First-principles data

At the r2SCAN level, Ni2H (P-3m1) shows a lattice constant a of 2.517 Å and a lattice constant c of 4.188 Å.

According to r2SCAN, the (10-11) surface of MgNi4P2 (R-3m) (9.7 Å film) has a density of states within about 0.2 eV of the Fermi level of 0.563 states/eV per atom.

According to r2SCAN, substitutional Pd on the vanadium site in spinel Mg2VO4 (sublattice concentration 1/4) has a density of states within about 0.4 eV of the Fermi level of 0.195 states/eV per atom, a spin polarisation near the Fermi level of 27.41 %, a net spin moment of the cell of 4.182 μB and a largest spin moment on one atom of 1.525 μB.

According to r2SCAN, a neutral Sn-site vacancy in trigonal TaSn2 (P3112) (in the tantalum-rich limit, using a cell of 27 atoms) has a formation energy of 0.94 eV.